Calculated properties

[a learned potential, on a structure that the potential relaxed and DFT didn't] SrNH3Te (space group Cmc2_1, orthorhombic): MLIP-relaxed volume (no DFT relaxation) = 17.90 Å3/atom, formation energy from a machine-learning potential on its own relaxed structure without DFT relaxation = -0.817 eV/atom, ML-potential decomposition energy (negative if stable, structure relaxed by the potential and not by DFT) = 63 meV/atom
[r²SCAN] PbThTe3 (space group Fddd, orthorhombic): shear modulus = 12 GPa, Young's modulus = 30 GPa